HgPuH$_{2}$Cl$_{8}$ in P-1, no. 2 by r2SCAN+rVV10 -> average Bader charge of Hg 0.96 e, average Bader charge of Pu 2.26 e, average Bader charge of H 0.38 e, average Bader charge of Cl -0.50 e
Mg$_{2}$AuGa$_{8}$ in P4/mmm, no. 123 by r2SCAN -> average Bader charge of Mg 1.57 e, average Bader charge of Au -1.00 e, average Bader charge of Ga -0.27 e
Sc$_{4}$C$_{2}$BiSb in P-6m2, no. 187 by r2SCAN -> average Bader charge of Sc 1.64 e, average Bader charge of C -2.27 e, average Bader charge of Bi -0.94 e, average Bader charge of Sb -1.07 e
Nb$_{2}$BS in P6$_{3}$/mmc, no. 194 by r2SCAN -> average Bader charge of Nb 1.43 e, average Bader charge of B -1.63 e, average Bader charge of S -1.23 e
TiPd$_{3}$Zn in C2/c, no. 15 by r2SCAN -> average Bader charge of Ti 1.53 e, average Bader charge of Pd -0.61 e, average Bader charge of Zn 0.31 e
CsKFe$_{2}$I$_{8}$ in C2/m, no. 12 by r2SCAN+U+rVV10 -> average Bader charge of Cs 0.84 e, average Bader charge of K 0.89 e, average Bader charge of Fe 1.15 e, average Bader charge of I -0.50 e
YHfNi$_{2}$Al$_{4}$ in Amm2, no. 38 by r2SCAN -> average Bader charge of Y 1.56 e, average Bader charge of Hf 1.32 e, average Bader charge of Ni -3.12 e, average Bader charge of Al 0.84 e
NH$_{4}$H$_{2}$PO$_{3}$ in P2$_{1}$/c, no. 14 by r2SCAN+rVV10 -> average Bader charge of N -1.19 e, average Bader charge of H 0.35 e, average Bader charge of P 3.67 e, average Bader charge of O -1.53 e
Cu$_{4}$CoGe$_{2}$S$_{7}$ in C2, no. 5 by r2SCAN -> average Bader charge of Cu 0.55 e, average Bader charge of Co 0.89 e, average Bader charge of Ge 1.32 e, average Bader charge of S -0.82 e
CrMo2S4 in C2/c by r2SCAN -> average Bader charge of Cr 1.24 e, average Bader charge of Mo 1.21 e, average Bader charge of S -0.92 e
C7H6AgF3N4O3S in P21 by r2SCAN+rVV10 -> average Bader charge of Ag 0.62 e, average Bader charge of C 0.53 e, average Bader charge of O -1.39 e, average Bader charge of N -0.81 e, average Bader charge of H 0.27 e, average Bader charge of S 3.51 e
PrCo2Ga in P2/m by r2SCAN -> average Bader charge of Pr 1.33 e, average Bader charge of Co -0.53 e, average Bader charge of Ga -0.28 e
LaAuTe in P4/nmm, no. 129 by r2SCAN+rVV10 -> average Bader charge of La 1.72 e, average Bader charge of Au -0.63 e, average Bader charge of Te -1.08 e
CoSc$_{6}$Br$_{10}$ in P-1, no. 2 by r2SCAN+rVV10 -> average Bader charge of Co -2.53 e, average Bader charge of Sc 1.63 e, average Bader charge of Br -0.72 e
Ca$_{3}$MnN$_{3}$ in Cmcm, no. 63 by r2SCAN -> average Bader charge of Ca 1.43 e, average Bader charge of Mn 0.80 e, average Bader charge of N -1.69 e
Ti6InGa2 in P42/mnm by r2SCAN -> average Bader charge of Ti 0.60 e, average Bader charge of In -0.92 e, average Bader charge of Ga -1.30 e